Calculated properties

rhombohedral Bi3Be4Na [#166] by SevenNet-l3i5 (machine-learned potential) (remark: doubtful: it relaxed to a cell whose proportions differ from the given one's by over 8%) → Hill-averaged shear modulus GH 10.85 GPa, VRH-averaged elastic modulus E 29.92 GPa, second-order elastic constant C11 61.24 GPa, second-order elastic constant C12 28.45 GPa, second-order elastic constant C13 31.69 GPa, second-order elastic constant C33 67.39 GPa